Simulation summary

We ran DFT (r2SCAN) on NiPd3Ge3As (Pm, no. 6) and found that its theoretical band gap is 0.00 eV.